Computed values

r2SCAN run on (311) MoGa2 surface in Fddd, orthorhombic finished: work function = 4.39 eV
r2SCAN+rVV10 run on (10-12) BaAc2GeSe2 surface in P-3m1, trigonal finished: work function = 3.09 eV
r2SCAN run on (10-2) CoNiSi2 surface in P2_1, monoclinic, no spin finished: work function = 4.84 eV
r2SCAN run on B6AsN4 in P-3, (0001) surface finished: work function = 4.51 eV
r2SCAN run on (01-11) anti-CdI2-type dititanium oxide surface finished: work function = 3.50 eV
r2SCAN run on (2-1-12) Mn4FeGe3 surface in P-31m, trigonal finished: work function = 4.30 eV
r2SCAN run on (112) TiW2B4 surface in Immm, orthorhombic finished: work function = 4.61 eV
r2SCAN run on (0001) Ta2Pd2C surface in P-3m1, trigonal finished: work function = 3.97 eV
r2SCAN run on (100) Ca2NiAu surface in P-1, triclinic, no spin finished: work function = 3.24 eV
PBEsol run on (0001) Y2Pd6B surface in R-3m, rhombohedral finished: work function = 4.39 eV
r2SCAN run on (101) CaRhAl surface in Pnma, orthorhombic finished: work function = 2.84 eV
r2SCAN run on (0001) InHf4S8 surface in P-3m1, trigonal finished: work function = 4.11 eV
r2SCAN run on (0001) Zr5As3O surface in P6_3/mcm, hexagonal finished: work function = 2.95 eV
r2SCAN run on (11-21) LaRu3B2 surface in P6/mmm, hexagonal finished: work function = 3.44 eV
r2SCAN run on Rh3Ir in P63/mmc, (20-21) surface finished: work function = 5.19 eV
r2SCAN run on (010) Ni3Cu6Ag2Au2Al6 surface in Cmmm, orthorhombic, no spin finished: work function = 4.22 eV
r2SCAN run on (107) Ti2RuPd2 surface in I4/mmm, tetragonal finished: work function = 4.33 eV
r2SCAN run on (001) ScHfN2 surface in I4_1/amd, tetragonal finished: work function = 1.96 eV
r2SCAN run on V3Ru in Fm-3m, (111) surface finished: work function = 3.70 eV
r2SCAN run on (10-11) Ti2GaO surface in P6_3/mmc, hexagonal finished: work function = 3.72 eV
r2SCAN+D4 run on (0001) Ti7S6 surface in P6_3/mmc, hexagonal finished: work function = 5.79 eV
PBEsol run on (120) SrTa4C4 surface in I4/m, tetragonal finished: work function = 3.24 eV
r2SCAN run on (170) MnIrB surface in Cmcm, orthorhombic finished: work function = 4.62 eV
r2SCAN run on Ni3Sn-type LaAl3 in P63/mmc, (10-11) surface finished: work function = 3.86 eV
r2SCAN run on (11-22) Mg5Hg3 surface in P6_3/mcm, hexagonal finished: work function = 3.85 eV
r2SCAN+rVV10 run on (110) CaIr2B2 surface in Fddd, orthorhombic finished: work function = 4.66 eV
r2SCAN run on (210) CoNiB2 surface in P2_1/m, monoclinic, no spin finished: work function = 5.27 eV
r2SCAN run on (001) Rb3Sc8S12 surface in P2/m, monoclinic finished: work function = 1.05 eV
r2SCAN run on (101) PbY2O2 surface in I4/mmm, tetragonal finished: work function = 3.34 eV
r2SCAN run on (010) wurtz-kesterite Cu2ZnGeO4 surface finished: work function = 4.16 eV
PBEsol run on RuSn4Te2 in P-3m1, (0001) surface finished: work function = 4.64 eV
r2SCAN run on (310) MgZr2Cu2 surface in P4/mbm, tetragonal finished: work function = 4.02 eV